Calculated properties

AM05 predicts that the (010) face of Cd<sub>3</sub>O<sub>2</sub>S (Cc) (17.0 Å film) has an IP of 5.72 eV.

r2SCAN gives the (11-20) face of ordered In<sub>0.25</sub>Al<sub>0.75</sub>P<sub>0.25</sub>As<sub>0.75</sub> (R3m) (6.1 Å film) an IP of 5.61 eV.